Simulation summary

zirconium tin oxide Zr5Sn3O (space group P63/mcm) | r²SCAN | CIELAB lightness: 75 | CIELAB red-green coordinate a*: 2 | color parameter b*: 1 | C*_ab: 2